DFT results

Q: What does HSE06 + spin-orbit coupling give for the zinc oxide–Cd0.25Zn0.75O heterointerface on Cd0.125Zn0.875O(10−10)?
A: The CBM of Cd0.25Zn0.75O relative to ZnO is -0.473 eV, the theoretical Eg(ZnO) is 2.401 eV and the theoretical Eg(Cd0.25Zn0.75O) is 1.921 eV.

Q: What does a dielectric-dependent hybrid + spin-orbit coupling give for the sodium antimonate–strontium germanate heterointerface on NaSbO3(001) (remark: this method failed a lab check: barrier for electrons)?
A: The CBM of SrGeO3 relative to NaSbO3 is -0.390 eV.

Q: What does HSE06 + spin-orbit coupling give for In0.3125Ga0.6875As0.25P0.75/In0.375Ga0.625P on In0.375Ga0.625P(001)?
A: The CBM of In0.375Ga0.625P relative to In0.3125Ga0.6875As0.25P0.75 is 0.078 eV, the VBM of In0.3125Ga0.6875As0.25P0.75 relative to In0.375Ga0.625P is 0.182 eV, the theoretical Eg(In0.3125Ga0.6875As0.25P0.75) is 1.798 eV and the theoretical Eg(In0.375Ga0.625P) is 2.057 eV.

Q: What does a dielectric-dependent hybrid + spin-orbit coupling give for the β-Al0.5Ga1.5O3–β-Al0.25In0.25Ga1.5O3 heterointerface on β-AlIn0.25Ga0.75O3(001)?
A: The CBM of β-Al0.25In0.25Ga1.5O3 relative to β-Al0.5Ga1.5O3 is -0.368 eV, the theoretical Eg(β-Al0.5Ga1.5O3) is 5.475 eV and the theoretical Eg(β-Al0.25In0.25Ga1.5O3) is 5.080 eV.